Computed values

rev-vdW-DF2 gives Rh(acac)(CO)2 on Rh(211) pre-covered with 11.2 B atoms per nm² (1.78 nm² cell, acac: acetylacetonate) (remark: the surface itself rearranges) a longest intra-adsorbate Rh-C bond length of 2.10 angstrom.